First-principles data

Crystal & Space group & Functional & Volume-specific absorption cross-section σ_abs/V of a small sphere in H₂O (400–700 nm) [μm²/μm³] & Volume-specific absorption cross-section σ_abs/V of a small sphere in H₂O (700–1350 nm) [μm²/μm³] \\
\hline
Ag5Pt2Ba4 & P2/m & DFT-r2SCAN & 22 & 8.2 \\
SrRh6GeAs3 & P-6m2 & DFT-r2SCAN & 13 & 4.6 \\
CuLa2Si3 & Fmmm & DFT-r2SCAN & 14 & 4.8 \\
ZnPdSc & Cmcm & DFT-r2SCAN & 24 & 5.5 \\